Crystal  Symmetry  System  Theory  Remark  Result
VZr2  #187  -  PW91  -  theoretical band gap 0.00 eV
Mn3CoSi4  R3  -  PET-OMat-S (machine-learned potential)  -  elastic constant C44 125.2 GPa
Ge4SSeTe2  #6  shear strain of +2.25% between the [100] and [010] directions  rev-vdW-DF2  doubtful: the gap is so narrow that the bands may be inverted  electron effective mass 0.33 m_e
AlAs5In6Sb2  #8  [010] axis strained uniaxially by +1%  PBEsol  -  lattice constant a 14.44 Å; lattice constant b 4.394 Å; lattice constant c 12.96 Å; density 5.412 g/cm³; mean distance to the nearest neighbour 2.619 Å; shortest distance from Sb to its first shell of neighbours 2.670 Å
Fe6GaSb  #187  ferromagnetically ordered  PBE  -  density of states within about 0.2 eV of the Fermi level 0.668 states/eV per atom; spin polarisation near the Fermi level -16.09 %; largest spin moment on one atom 2.361 μB
GeSSe  -  sheet, on the lattice of SnSSe  PBEsol  -  theoretical smallest direct gap 0.306 eV
Ba3CrO7Ta  #107  -  PBE+U  -  lattice constant a 4.068 Å; lattice constant c 21.89 Å
GeNi3PdSi3  #6  (100) in-plane biaxial strain of -0.75%  PBEsol  -  volume 12.8 Å³/atom
SnC5Si2  P3m1  -  PET-OMat-S (machine-learned potential)  -  lowest optical phonon at the zone centre (negative if imaginary) 76.10 cm⁻¹
AlFeLa2O6  #225  at 2.5 GPa  r²SCAN  -  magnetic moment 0.50 μB/atom
AlGa3In4N8  #6  (001) in-plane biaxial strain of -1%  PBE  -  longest distance from Al to its first shell of neighbours 1.953 Å; strain normal to the (001) plane 0.816 %
AsGaIn3Sb3  #8  [100] axis strained uniaxially by -0.75%  PBEsol  -  longest distance from In to its first shell of neighbours 2.817 Å; mean transverse strain 0.179 %